Relaxed structures from a DFT study of these cases:
- solid Co(C12H28NP2Se2)2 (C12H28NP2Se2 has SMILES CC(C)P(=[Se])(N=P([Se-])(C(C)C)C(C)C)C(C)C); molecular crystal
- gaseous Co(C12H28NP2Se2)2 (C12H28NP2Se2 has SMILES CC(C)P(=[Se])(N=P([Se-])(C(C)C)C(C)C)C(C)C)

They can include metastable forms, forms that only their symmetry keeps from distorting, and reference structures, such as a clean host or a free molecule. Many lattices were held, and may come from another functional.

The crystal (Co(C12H28NP2Se2)2, net moment 6 μB), relaxed in rev-vdW-DF2 with the lattice free:
{"group": "P-1", "cell": {"a": 9.24, "b": 12.872, "c": 16.258, "alpha": 79.23, "beta": 78.62, "gamma": 69.79}, "sites": [["C", "2i", 0.038, 0.7194, 0.7224], ["C", "2i", 0.0615, 0.1003, 0.084], ["C", "2i", 0.0639, 0.7788, 0.5642], ["C", "2i", 0.1102, 0.8786, 0.9212], ["C", "2i", 0.1258, 0.7732, 0.6461], ["C", "2i", 0.1587, 0.5666, 0.1537], ["C", "2i", 0.198, 0.7535, 0.9391], ["C", "2i", 0.2184, 0.4761, 0.2257], ["C", "2i", 0.2228, 0.9688, 0.5676], ["C", "2i", 0.2293, 0.407, 0.7038], ["C", "2i", 0.2314, 0.3671, 0.4228], ["C", "2i", 0.2333, 0.0819, 0.5768], ["C", "2i", 0.2407, 0.3223, 0.9391], ["C", "2i", 0.3186, 0.4079, 0.8911], ["C", "2i", 0.325, 0.3664, 0.1935], ["C", "2i", 0.3687, 0.3107, 0.7336], ["C", "2i", 0.3688, 0.4065, 0.378], ["C", "2i", 0.3831, 0.8875, 0.539], ["C", "2i", 0.389, 0.45, 0.9505], ["C", "2i", 0.4091, 0.9135, 0.8424], ["C", "2i", 0.4211, 0.9624, 0.9187], ["C", "2i", 0.4445, 0.4387, 0.4403], ["C", "2i", 0.4811, 0.258, 0.6589], ["C", "2i", 0.494, 0.049, 0.2378], ["Co", "2i", 0.1308, 0.8284, 0.252], ["H", "2i", 0.047, 0.6356, 0.7109], ["H", "2i", 0.0605, 0.171, 0.4314], ["H", "2i", 0.074, 0.1424, 0.134], ["H", "2i", 0.075, 0.6941, 0.5536], ["H", "2i", 0.0756, 0.6428, 0.1779], ["H", "2i", 0.0864, 0.2305, 0.2679], ["H", "2i", 0.0868, 0.7107, 0.7807], ["H", "2i", 0.0989, 0.5359, 0.1157], ["H", "2i", 0.1164, 0.9211, 0.973], ["H", "2i", 0.1167, 0.1328, 0.0227], ["H", "2i", 0.1173, 0.4613, 0.2692], ["H", "2i", 0.1179, 0.1418, 0.5948], ["H", "2i", 0.1253, 0.0108, 0.0977], ["H", "2i", 0.1267, 0.8149, 0.5077], ["H", "2i", 0.1304, 0.716, 0.9926], ["H", "2i", 0.134, 0.4365, 0.4486], ["H", "2i", 0.144, 0.4425, 0.7571], ["H", "2i", 0.1459, 0.9813, 0.5198], ["H", "2i", 0.1504, 0.3597, 0.9903], ["H", "2i", 0.1682, 0.3763, 0.6665], ["H", "2i", 0.1842, 0.2929, 0.8987], ["H", "2i", 0.1872, 0.3306, 0.3809], ["H", "2i", 0.2138, 0.7105, 0.8837], ["H", "2i", 0.2319, 0.4803, 0.8603], ["H", "2i", 0.2511, 0.7233, 0.6411], ["H", "2i", 0.2547, 0.5901, 0.1118], ["H", "2i", 0.2661, 0.3409, 0.1516], ["H", "2i", 0.2675, 0.4747, 0.6637], ["H", "2i", 0.2678, 0.3027, 0.4765], ["H", "2i", 0.286, 0.1168, 0.5158], ["H", "2i", 0.297, 0.4906, 0.9994], ["H", "2i", 0.3062, 0.0736, 0.6253], ["H", "2i", 0.3131, 0.7377, 0.9572], ["H", "2i", 0.3254, 0.2457, 0.775], ["H", "2i", 0.3269, 0.2487, 0.9684], ["H", "2i", 0.3551, 0.2977, 0.2453], ["H", "2i", 0.3586, 0.9324, 0.9782], ["H", "2i", 0.3589, 0.5061, 0.4742], ["H", "2i", 0.3719, 0.0716, 0.2275], ["H", "2i", 0.3763, 0.8081, 0.5271], ["H", "2i", 0.3763, 0.0544, 0.9087], ["H", "2i", 0.4158, 0.234, 0.6198], ["H", "2i", 0.4257, 0.817, 0.3201], ["H", "2i", 0.4344, 0.3761, 0.1569], ["H", "2i", 0.4355, 0.9254, 0.4792], ["H", "2i", 0.4458, 0.511, 0.9161], ["H", "2i", 0.4518, 0.8213, 0.8549], ["H", "2i", 0.4552, 0.0617, 0.0732], ["H", "2i", 0.4575, 0.5323, 0.5921], ["H", "2i", 0.4577, 0.3397, 0.3441], ["H", "2i", 0.462, 0.8695, 0.5864], ["H", "2i", 0.4626, 0.0424, 0.746], ["H", "2i", 0.4628, 0.6832, 0.3809], ["H", "2i", 0.4762, 0.38, 0.9822], ["H", "2i", 0.4881, 0.3666, 0.4875], ["H", "2i", 0.4967, 0.0878, 0.2922], ["N", "2i", 0.2175, 0.8854, 0.7439], ["N", "2i", 0.4765, 0.5404, 0.2448], ["P", "2i", 0.1231, 0.9105, 0.6658], ["P", "2i", 0.2065, 0.9439, 0.8249], ["P", "2i", 0.3155, 0.524, 0.2933], ["P", "2i", 0.4684, 0.3552, 0.8017], ["Se", "2i", 0.0938, 0.1281, 0.8162], ["Se", "2i", 0.1241, 0.9801, 0.3202], ["Se", "2i", 0.1405, 0.6661, 0.3541], ["Se", "2i", 0.3533, 0.7945, 0.1448]]}

A free molecule (24 C, 1 Co, 56 H, 2 N, 4 P and 4 Se atoms, net moment 3 μB), relaxed in rev-vdW-DF2:
91
pbc="F F F"
H -4.593 2.909 -0.799
H -3.331 3.329 -1.987
H -5.053 3.567 -2.391
H -4.251 0.522 -4.429
H -4.748 2.227 -4.472
H -3.051 1.805 -4.133
H -1.596 -2.103 -1.712
H -2.945 -2.531 -0.641
H -2.78 -3.332 -2.228
H -5.612 -1.04 -3.028
H -5.078 -2.729 -2.879
H -5.441 -1.778 -1.417
H -4.947 -2.278 0.726
H -3.77 -2.86 1.933
H -5.514 -2.868 2.31
H -4.349 0.047 4.364
H -5.067 -1.579 4.397
H -3.324 -1.384 4.084
H -1.331 2.296 1.69
H -2.596 2.898 0.599
H -2.351 3.672 2.189
H -5.471 1.773 2.944
H -4.717 3.377 2.805
H -5.18 2.481 1.336
H 4.74 -1.078 -2.563
H 5.153 -2.696 -3.186
H 3.444 -2.192 -3.075
H 4.012 -4.671 -0.208
H 4.629 -4.751 -1.872
H 2.929 -4.311 -1.576
H 5.334 -3.345 1.45
H 5.204 -1.724 2.174
H 4.687 -3.158 3.095
H 1.335 -1.793 2.215
H 2.393 -2.371 3.528
H 2.709 -0.801 2.741
H 5.749 2.613 -1.366
H 5.418 1.022 -2.093
H 5.108 2.511 -3.021
H 1.592 1.6 -2.192
H 2.738 2.032 -3.489
H 2.832 0.434 -2.699
H 4.801 0.447 2.636
H 5.414 1.998 3.266
H 3.656 1.723 3.129
H 4.588 4.103 0.273
H 5.185 4.102 1.947
H 3.446 3.89 1.624
H -5.435 1.101 -2.295
H -3.143 -1.129 -3.379
H -5.567 -0.374 2.212
H -3.018 1.536 3.332
H 5.358 -2.613 -0.698
H 2.849 -3.551 1.357
H 3.312 3.144 -1.31
H 5.644 1.885 0.782
N -3.967 0.262 -0.03
N 3.967 -0.262 0.03
Se -1.259 1.039 -1.744
Se -1.411 -0.862 1.724
Se 1.228 -1.819 -0.943
Se 1.442 1.643 0.964
C -4.341 2.908 -1.868
C -4.095 1.503 -3.958
C -2.66 -2.376 -1.693
C -5.001 -1.728 -2.425
C -4.714 -2.309 1.799
C -4.317 -0.947 3.894
C -2.35 2.707 1.654
C -4.766 2.374 2.351
C 4.426 -2.131 -2.581
C 3.957 -4.196 -1.198
C 4.71 -2.704 2.091
C 2.375 -1.834 2.565
C 5.057 2.059 -2.017
C 2.635 1.503 -2.527
C 4.629 1.532 2.649
C 4.456 3.64 1.262
C -4.415 1.498 -2.461
C -3.528 -1.306 -2.358
C -4.611 -0.901 2.392
C -3.36 1.761 2.306
C 4.362 -2.72 -1.169
C 3.278 -2.554 1.562
C 3.609 2.099 -1.509
C 4.664 2.123 1.238
P -3.344 0.329 -1.507
P -3.38 0.115 1.456
P 3.265 -1.7 -0.082
P 3.459 1.256 0.134
Co 0 0 0

A free molecule (24 C, 1 Co, 56 H, 2 N, 4 P and 4 Se atoms, net moment 3 μB), relaxed in rev-vdW-DF2:
91
pbc="F F F"
H -2.377 -0.611 -4.869
H -2.779 0.964 -4.131
H -2.845 0.765 -5.903
H 0.331 2.747 -5.49
H -1.306 2.741 -6.183
H -1.083 2.971 -4.43
H 2.801 -0.706 -2.72
H 3.83 0.722 -3.02
H 2.473 0.818 -1.867
H 1.836 0.735 -6.177
H 3.454 0.594 -5.456
H 2.324 -0.781 -5.377
H -0.835 -4.629 -4.717
H 0.286 -3.459 -5.46
H 0.798 -5.146 -5.193
H 2.705 -3.357 -2.506
H 2.821 -4.52 -3.857
H 2.472 -2.804 -4.187
H -3.157 -4.619 -1.872
H -1.588 -5.195 -2.478
H -1.685 -4.358 -0.904
H -2.59 -0.941 -2.312
H -3.827 -2.202 -2.036
H -2.541 -1.922 -0.833
H 2.829 1.198 5.919
H 3.163 2.944 5.962
H 1.481 2.362 5.842
H 2.368 3.707 2.379
H 3.011 4.367 3.909
H 1.284 3.95 3.775
H 0.148 -1.615 3.21
H 1.56 -1.923 2.179
H 1.431 -2.73 3.763
H 4.11 -0.152 4.344
H 3.767 -1.885 4.142
H 3.837 -0.824 2.713
H -2.696 3.59 4.669
H -1.003 3.961 4.255
H -2.329 4.905 3.53
H -1.383 2.825 0.584
H -1.661 4.478 1.193
H -0.214 3.565 1.7
H -2.651 -0.919 5.964
H -2.264 -1.433 4.3
H -1.011 -0.657 5.31
H -4.383 1.741 3.938
H -4.605 0.41 5.094
H -4.251 0.052 3.385
H -0.379 0.387 -5.972
H 1.848 1.938 -3.987
H 0.632 -4.758 -2.678
H -2.191 -3.074 -3.668
H 3.628 1.958 3.658
H 1.717 -0.581 4.947
H -3.126 2.782 2.343
H -2.309 1.469 5.327
N 0.047 -1.296 -3.726
N 0.014 1.35 3.707
Se -0.628 1.347 -1.876
Se 0.651 -2.213 -0.623
Se 1.901 1.059 1.027
Se -1.873 -0.15 1.459
C -2.295 0.478 -4.993
C -0.707 2.43 -5.312
C 2.797 0.39 -2.826
C 2.396 0.317 -5.328
C 0.217 -4.312 -4.768
C 2.286 -3.631 -3.485
C -2.083 -4.379 -1.931
C -2.76 -1.951 -1.912
C 2.515 2.172 5.516
C 2.299 3.647 3.475
C 1.233 -1.79 3.222
C 3.52 -0.878 3.767
C -2.026 3.896 3.852
C -1.286 3.478 1.463
C -2.082 -0.655 5.058
C -4.026 0.738 4.216
C -0.833 0.917 -5.113
C 1.89 0.834 -3.975
C 0.788 -3.933 -3.395
C -1.901 -3.013 -2.601
C 2.612 2.239 3.986
C 2.01 -0.648 3.881
C -2.078 2.937 2.656
C -2.532 0.717 4.547
P 0.144 0.301 -3.669
P -0.125 -2.494 -2.677
P 1.491 0.995 3.201
P -1.475 1.251 3.128
Co 0.017 0.007 -0.001
